First-principles data

crystal, case, theory, remark, harmonic frequency [cm^-1]
amorphous SiO2 with a surface OH density of 4.1 nm⁻², "band of the bend of OH bonded to Si (the 3rd highest in wavenumber of 3 such; one mode per cell) at the reacting site before the step O-H* + O-Si(nPr)Cl2* → (O)2Si(nPr)Cl* + HCl (earlier: Si(nPr)Cl3 binds at O-H and loses Cl as HCl), simulation cell of 1.5 nm²", PBEsol, "such values missed their lab check in r2SCAN+rVV10; one small patch, and a learned potential made the glass", 873